{"compound": "Sc3ZnO", "space_group": "Pm-3m", "method": "r2SCAN", "crystal density [g cm⁻³]": 4.36, "energy relative to the most stable decomposition products [meV atom⁻¹]": -52, "total density of states (TDOS) at E_F [per eV per atom]": 0.42}
{"compound": "Ca3MgSi2O8", "space_group": "Pmc2_1", "method": "r2SCAN+U", "crystal density [g cm⁻³]": 3.06, "energy relative to the most stable decomposition products [meV atom⁻¹]": 55, "lab value": "Ca3MgSi2O8 (merwinite, P21/c): density 3.33 g/cm³"}
{"compound": "calcite-type VBO3", "space_group": "R-3c", "method": "r2SCAN+U+rVV10", "crystal density [g cm⁻³]": 4.08, "energy relative to the most stable decomposition products [meV atom⁻¹]": -44}
{"compound": "PrRuSn", "space_group": "Pnma", "method": "r2SCAN", "crystal density [g cm⁻³]": 8.71, "energy relative to the most stable decomposition products [meV atom⁻¹]": 54, "total density of states (TDOS) at E_F [per eV per atom]": 0.58}
{"compound": "Zr4Co2In4Sn", "space_group": "Cmmm", "method": "r2SCAN", "crystal density [g cm⁻³]": 7.84, "energy relative to the most stable decomposition products [meV atom⁻¹]": 36, "E_coh [eV/atom]": 4.48, "total density of states (TDOS) at E_F [per eV per atom]": 0.43}
{"compound": "HfCuGeAs", "space_group": "P4/nmm", "method": "r2SCAN", "crystal density [g cm⁻³]": 9.92, "energy relative to the most stable decomposition products [meV atom⁻¹]": 15, "E_coh [eV/atom]": 4.83, "total density of states (TDOS) at E_F [per eV per atom]": 0.13}
{"compound": "Mg2Ga2SeS4", "space_group": "P-3m1", "method": "rev-vdW-DF2", "crystal density [g cm⁻³]": 3.48, "energy relative to the most stable decomposition products [meV atom⁻¹]": 42}
{"compound": "SiTeS", "space_group": "P2_1/c", "method": "r2SCAN", "crystal density [g cm⁻³]": 3.32, "energy relative to the most stable decomposition products [meV atom⁻¹]": 24, "E_coh [eV/atom]": 3.71}
{"compound": "YNiBC", "space_group": "P4/nmm", "method": "r2SCAN", "crystal density [g cm⁻³]": 5.88, "energy relative to the most stable decomposition products [meV atom⁻¹]": -23, "E_coh [eV/atom]": 6.24, "total density of states (TDOS) at E_F [per eV per atom]": 0.16}
{"compound": "Ti4ZnO2", "space_group": "Cmcm", "method": "r2SCAN", "crystal density [g cm⁻³]": 5.59, "energy relative to the most stable decomposition products [meV atom⁻¹]": 78, "E_coh [eV/atom]": 5.35, "total density of states (TDOS) at E_F [per eV per atom]": 0.44}
{"compound": "LaDyO3", "space_group": "Pnma", "method": "r2SCAN+rVV10", "crystal density [g cm⁻³]": 7.67, "energy relative to the most stable decomposition products [meV atom⁻¹]": 13}
{"compound": "Ni2PdSi4", "space_group": "C2/m", "method": "r2SCAN", "crystal density [g cm⁻³]": 5.94, "energy relative to the most stable decomposition products [meV atom⁻¹]": 74, "E_coh [eV/atom]": 4.95, "total density of states (TDOS) at E_F [per eV per atom]": 0.27}